DFT results

A surface Si atom (bonded to 3 Si, and to Zr of the adsorbate; 1.1 Å below the adsorbate-free surface's top heavy atom) beside reacted ZrCl4 (split into Cl3Zr (on Si) and Cl (on Si)) on clean Si(111)-(2×2) adatom–rest-atom surface (coverage = 0.65/nm2) was studied in HSE06 ΔSCF on r2SCAN+rVV10 geometries (remark: its lab check passed, but had no case like this; the real surface's full reconstruction is left out; other products may be lower), where its Si 2p3/2 binding energy (referenced to the vacuum level of the adsorbate-free surface, calibrated to one measured line) equals 103.94 eV and its binding energy offset of the silicon 2p3/2 photoemission peak from the substrate's own peak equals -0.17 eV.
Within r²SCAN, an In atom (bonded to 5 O; 2.50 Å from the defect) at an O vacancy holding one H (charge +1; as H on metal; the missing O was bonded to 3 In; nearest metals In at 2.1 Å, In at 2.2 Å, In at 2.5 Å, Zn at 3.1 Å and Zn at 3.1 Å) in a-InZnO (In:Zn = 2:1) (remark: such values missed their lab check, which had only other elements; a learned potential made the glass) is found to have a quadrupole coupling constant C_Q of ¹¹⁵In of 205 MHz and a η (EFG) of 0.20.
Within HSE, W on Hf's site next to interstitial O in monoclinic HfO2 (P21/c) (charge +1, spin 1/2, about C1 symmetry, nucleus: W with 7 O at 1.87 to 2.29 Å, part of the defect, 3.72 Å from the atom with the most spin) (remark: transition-metal guests' couplings missed their lab check; this charge is never the stable one; the isotropic part lacks core polarization; in a test radical the isotropic part was over 25% off the all-electron value) is found to have a ¹⁸³W anisotropic HFCC (A∥ − A_iso)/2 of -0.11 MHz.
A Ga atom (bonded to 5 O; to 4 O without the defect; 3.50 Å from the defect) at an O vacancy (charge 0; the missing O was bonded to 1 In, 1 Ga and 1 Zn; nearest metals Ga at 1.6 Å, In at 1.6 Å, Zn at 2.0 Å, In at 3.3 Å and Zn at 3.4 Å) in amorphous In-Ga-Zn oxide (In:Ga:Zn = 2:1:2) was studied in r²SCAN (remark: such values missed their lab check; a learned potential made the glass), where its ⁷¹Ga quadrupolar coupling constant C_Q equals -10.0 MHz and its η (EFG) equals 0.26.
Within r2SCAN-D4//ωB97X-D3(BJ), the gas-phase protolysis WBr5 + HI → WBr4I + HBr (remark: the same calculation in ωB97M-V missed its lab check on transition metals' reaction enthalpies; strong spin-orbit coupling is left out) is found to have a reaction enthalpy ΔHr (298 K) of 1.5 kJ/mol.
Interstitial Fe in zinc-blende GaAs (F-43m) (charge +2, spin 2, about C3v symmetry, nucleus: As with 1 Fe at 2.48 Å and 4 Ga at 2.51 to 2.55 Å, 2.48 Å from the atom with the most spin, mean of 3 alike) was studied in r2SCAN on HSE06 geometries, where its ⁷⁵As NQCC equals -21.8 MHz and its net unpaired spin inside the atomic Voronoi polyhedron equals 0.105 electrons.
lattice diffusion of Th in fcc Ir was studied in GGA-PBEsol (remark: the same calculation in r2SCAN missed its lab check), where its energy difference between substitutional Th and the most stable state of Th there equals 0.00 eV and its relative energy of the substitutional Th–vacancy pair on Ir sites, referenced to the most stable Th state there equals 0.73 eV.
Within rev-vdW-DF2, W(CH3)(CH) on the (110) surface of tungsten is found to have a minimum W-W bond length between adsorbate and surface of 2.48 angstrom, a shortest interfacial C–W bond, adsorbate C to surface W of 2.17 angstrom, a shortest interfacial H–W bond, adsorbate H to surface W of 2.15 angstrom, a longest W-C bond length in the adsorbate of 2.15 angstrom and a longest C-H bond length in the adsorbate of 1.14 angstrom.
C on O's site next to Mg on Hf's site in HfZrO4 (Pc) (an ordered alloy, in its lowest form at each charge) was studied in DD-r2SCAN (remark: the supercell may bias an open shell's anisotropy; not checked against measurements), where its gradient of formation energy against tensile biaxial strain, (001) plane, charge -1, p-type limit (EF at VBM) equals -1 meV/% and its slope of defect formation energy vs. tensile strain, uniaxial stress along [100], charge -1, Fermi level at the valence band edge equals 71 meV/%.
Molybdenum at an interstitial site in 4H-silicon carbide (4H, q = +3, S = 3/2, approx. C_3v) was studied in PBEsol on HSE06 geometries (remark: the ground state is unsure), where its net unpaired spin on all carbon atoms combined equals 1.23 electrons, its net unpaired spin on all molybdenum atoms combined equals 1.27 electrons and its net unpaired spin on all silicon atoms combined equals 0.49 electrons.
Within optB88-vdW//rev-vdW-DF2, CHC(CH)O adsorbed on the Al/Ru termination of RuAl(110) (remark: the same calculation in rev-vdW-DF2 missed its lab check) is found to have a formation energy relative to CH4(g), H2O(g) and H2(g) of 3.66 eV.
Within rev-vdW-DF2, the reaction 1/2 [Cu(iPr-amd)]2(g) + 1/4 [Al(CH3)3]2(g) → Cu(s) + 1/2 Al(iPr-amd)(CH3)2(g) + 1/2 CH3CH(CH3)NC(CH3)NC(CH3)CH3(g) + 1/2 CH4(g) (iPr-amd: N,N'-diisopropylacetamidinate) (remark: this method missed its lab check, putting depositions too far uphill) is found to have a ΔEel for the reaction of -0.88 eV, a Gibbs free energy change at 200 °C for gaseous reactants and products each at 1 bar of -1.57 eV, a Gibbs free energy change at 300 °C for gaseous reactants and products each at 1 bar of -1.70 eV and a Gibbs free energy change at 400 °C for gaseous reactants and products each at 1 bar of -1.83 eV.
Within optB86b-vdW on r2SCAN geometries, niobium diffusion by exchange with a vacancy in zirconium carbide (#225) (Zr-site substitutional–vacancy pair, vacancy also on the Zr site) (remark: not checked against measurements) is found to have a solute–vacancy binding energy (positive = attractive) of 0.22 eV.
A Zn atom (bonded to 4 O at 1.91 to 2.12 Å) in amorphous InGaZnO_x (In/Ga/Zn molar ratio 3/2/1) (no defects, quench #4) was studied in HSE06 on r2SCAN geometries (remark: such values missed their lab check; a learned potential made the glass), where its C_Q (e²qQ/h) of ⁶⁷Zn equals 32.5 MHz.
diffusion of S toward the bulk at the Al/Rh-terminated RhAl(110) surface (1.3 sulfur atoms per square nanometre, from its most stable site on the surface to its most stable site 2.15 to 4.3 Å down) was studied in r2SCAN+rVV10 on rescaled rev-vdW-DF2 geometries (remark: not checked against measurements; the saddle leads to a state with a displaced host atom), where its overall classical barrier height (ZPE excluded) equals 6.92 eV.
Within r2SCAN molecular dynamics, the recoil ejection of ZnF from the surface of fluorinated wurtzite ZnO(0001), with 5.6 bridging F per nm² (6.233 eV recoil along the outward surface normal applied to ZnF as a unit, bridging ligands included, 3 Zn-O, 1 Zn-F and 2 F-Zn surface bonds, Zn 1.10 Å beneath the topmost atom, 1.08 nm² supercell, T = 0 K, single MD trajectory, fragment taken as the kicked atoms with any ligands carried along, less any that detached) (remark: may be off, as the trajectory didn't conserve energy well) is found to have a height gained by the departing fragment at t = 14.95 fs of 0.55 angstrom, a height gained by the departing fragment at t = 31.02 fs of 1.05 angstrom, a height gained by the departing fragment at t = 51.93 fs of 1.56 angstrom, a height gained by the departing fragment at t = 75.93 fs of 2.01 angstrom, a height gained by the departing fragment at t = 111.93 fs of 2.53 angstrom and a height gained by the departing fragment at t = 150.93 fs of 3.00 angstrom.
Within r²SCAN, a nitrogen-for-oxygen substitution in anatase titanium dioxide (total spin moment of 2 μB in the +3 charge state and 1 μB in the +2 charge state, with a metastable structure in the +3 charge state) (remark: one charge is never the lowest (negative U); a lower electronic state was found; the host also self-traps holes; such energies were too low in their lab check) is found to have an E_abs for hole photoemission to the valence band from q = +3 (vertical) of 1.99 eV.
WCl5 adsorbed on bare rutile SnO2(110) (coverage 0.78 per nm², intact) was studied in r2SCAN+rVV10 (remark: the gap nearly closes, so it's sensitive to the cell and method; at best metastable, as a reacted form is lower in r2SCAN+rVV10), where its nonlocal dispersion component of E_ads equals -0.62 eV, its change in zero-point vibrational energy on adsorption equals 0.04 eV and its top harmonic vibrational wavenumber of the adsorbate equals 395 cm⁻¹.
Within DD-PBE0 on HSE06 geometries, a boron-for-magnesium substitution paired with an oxygen vacancy in magnesium oxide (#225) (charge 0, spin 1/2, about Cs symmetry, nucleus: O with 6 Mg at 2.09 to 2.18 Å, 4.55 Å from the atom with the most spin, mean of 2 alike) is found to have a ¹⁷O hyperfine coupling (Axx + Ayy + Azz)/3 of -15.0 MHz, an A_dip(¹⁷O) (A∥ = A_iso + 2A_dip) of -1.56 MHz, a ¹⁷O NQCC of -0.52 MHz and a net unpaired spin inside the atomic Voronoi polyhedron of 0.012 electrons.
Within r²SCAN, a sodium-for-tin substitution paired with hydrogen at an interstitial site in alpha-tin monoxide (#129) (charge 0, C1 symmetry, atom: the defect's H, with 1 O and 1 Na as neighbours) is found to have a highest single-atom vibrational wavenumber with all other atoms frozen of 3274 cm⁻¹, a ν̃_E (intermediate-stiffness axis, all other atoms fixed) of 906 cm⁻¹ and a ν̃_E (softest axis, all other atoms fixed) of 753 cm⁻¹.
Within r2SCAN molecular dynamics, the recoil ejection of AlCl from the surface of rearranged form of amorphous Al2O3 with OH, then modified (OH replaced by Cl: 5.4 per nm²) (kick along the outward normal to the group fragment of 1 Al and 1 Cl as a whole with ligands that it shared with its neighbours, which has 3 Al-O and 1 Cl-Al bonds to the surface and whose Al lies 3.80 Å below the highest atom, 1.11 nm² cell at 0 K) (remark: not checked against measurements; a learned potential made the glass) is found to have an outward kinetic energy left to the fragment of 1 Al and 1 Cl once it has escaped (estimated after a recoil of 28.84 eV) of 7.74 eV, an outward kinetic energy left to the fragment of 1 Al and 1 Cl once it has escaped (estimated after a recoil of 30.46 eV) of 10.83 eV, an outward kinetic energy left to the fragment of 1 Al and 1 Cl once it has escaped (estimated after a recoil of 33.99 eV) of 15.87 eV and an outward kinetic energy left to the fragment of 1 Al and 1 Cl once it has escaped (estimated after a recoil of 42.32 eV) of 25.99 eV.
Within r²SCAN, substitutional Mg on the Ni site at the Σ3 (111)[1-10] symmetric tilt grain boundary of CsCl-type NiAl (solute on the Ni site 2.6 Å away from the interface plane, boundary area of 0.57 nm² per solute atom) (remark: not checked against measurements) is found to have a ΔE_seg from a substitutional site in bulk NiAl (negative = attractive) of -0.32 eV.
A C atom (bonded to H and 2 C, and to Al of the surface; one of 2 alike) of adsorbed RuCp2 (with a ligand detached from its metal) on bare, unpassivated (10-10) AlN (coverage = 1.08/nm2) was studied in r2SCAN+rVV10 (remark: partly dissociated, with a bond stretched by over 18%), where its length of the C–H bond equals 1.09 angstrom, its shortest C-C bond distance equals 1.41 angstrom, its largest bond length d(C–C) equals 1.44 angstrom, its interatomic distance of the C-Al bond (adsorbate to substrate) equals 2.31 angstrom and its vertical distance above the highest heavy atom of the adsorbate-free surface equals 2.3 angstrom.
Within PW6B95-D3(BJ)//ωB97X-D3(BJ), the gas-phase ligand exchange Ru(CH2CHCH2)2(cod) + Si2H6 → RuH(CH2CHCH2)(cod) + CH2CHCH2SiH2SiH3 (cod: 1,5-cyclooctadiene) (remark: not checked against measurements) is found to have a Δ‡H at 298 K (singlet PES, referenced to separated reactants) of 101.9 kJ/mol.
Within PBE0-D3(BJ) on r2SCAN+rVV10 geometries, the reaction Zn-O + H2 → Zn-H + H-O of one molecule with one Zn-O bond in amorphous ZnSnO3 (at one 1.88 Å bond picked for a low product, with the attacked Zn bonded to 4 O, and the leaving O to 3 Zn at angles of 97° and 101° to the bond) (remark: the same calculation in r2SCAN+rVV10 missed its lab check on reaction energies; a learned potential made the glass; other bonds change too; the search is unsure in glasses with a metal; reducing the cations instead may be far more favourable; the molecule falls apart with no barrier) is found to have a product-state energy with the free molecule plus empty glass as the zero of energy (negative = more stable) of 0.21 eV.
A surface Ta atom (bonded to H and 10 Ta, and to O of the adsorbate; 0.1 Å above the adsorbate-free surface's top heavy atom) beside reacted OH (split into O (on Ta) and H (on Ta)) on bare Ta(110) (coverage 0.81 per nm²) was studied in r2SCAN+rVV10 (remark: other products may be lower), where its length of the Ta–H bond equals 2.02 angstrom, its shortest Ta-Ta bond distance equals 2.80 angstrom, its largest bond length d(Ta–Ta) equals 3.33 angstrom and its Ta(surface)-O(adsorbate) bond distance equals 2.05 angstrom.
sphalerite-structure AlN:(Be,Zr) with 12.5 at.% Be and 12.5 at.% Zr relative to all cations (relaxed lattice parameters and positions (zero stress), one Al36Be6Zr6N48 SQS, no configurational averaging) was studied in r2SCAN+rVV10, where its ECN(Al) equals 4.0, its mean interatomic distance from Al to its bonded neighbors equals 1.895 angstrom, its ECN(Zr) equals 4.0, its mean interatomic distance from Zr to its bonded neighbors equals 2.048 angstrom, its ECN(Be) equals 3.8 and its mean interatomic distance from Be to its bonded neighbors equals 1.831 angstrom.
Within r²SCAN, a nickel-for-gallium substitution in zincblende gallium phosphide (most stable configuration of each charge state) (remark: not checked against measurements) is found to have a lowest eigenvalue of the elastic dipole tensor in charge state -1, with the Fermi level at the VBM (positive for lattice expansion) of -5.4 eV, an elastic dipole P_mid (intermediate eigenvalue, positive for outward expansion of the crystal), charge -1, EF = VBM of -5.4 eV and a highest elastic dipole principal value for the defect with charge -1, Fermi level at the top of the valence band (expansion positive) of -0.3 eV.
Within optB88-vdW//rev-vdW-DF2, atomic I adsorbed on Ru(0001) precovered with 5.9 Cl per nm² (1.02 nm² cell) (remark: the same calculation in rev-vdW-DF2 missed its lab check on clean surfaces) is found to have a surface binding energy of the adsorbate, Eb (negative if bound) of -3.07 eV and a coverage-induced change in adsorption energy from the clean surface (positive if weaker) of 0.54 eV.
A C atom (bonded to 3 H and C; one of 4 alike) of intact adsorbed Hf(NEtMe)4 on adsorbate-free Mo(110) (coverage = 0.65/nm2) was studied in r2SCAN ΔSCF on r2SCAN+rVV10 geometries (remark: not checked against measurements; a charge-transfer final state, so the main line may lie higher), where its core-level C 1s binding-energy shift (relative to C bonded to 3 H and C in gaseous Hf(NEtMe)4, after adding the adsorbate-free surface's work function) equals -0.03 eV and its final-state (screening) part of the C 1s shift (relative to C bonded to 3 H and C in gaseous Hf(NEtMe)4, after adding the adsorbate-free surface's work function) equals -1.70 eV.
Within r²SCAN, a rhodium-for-lanthanum substitution in rhombohedral lanthanum aluminate is found to have a distance between Rh and its nearest neighbor O in the -2 charge state of 2.31 angstrom, a displacement of Rh from the lattice site in charge state -2 of 0.54 angstrom, a distance between Rh and its nearest neighbor O in the -3 charge state of 2.40 angstrom and a displacement of Rh from the lattice site in charge state -3 of 0.48 angstrom.
the product complex of the gas-phase ligand exchange Nb(N(CH3)2)5 + Si2H6 → NbH(N(CH3)2)4 + CH3N(CH3)SiH2SiH3 (singlet state) was studied in r2SCAN-D4//ωB97X-D3(BJ) (remark: not checked against measurements), where its relative enthalpy ΔH at 298 K (isolated reactants taken as zero) equals 10.3 kJ/mol.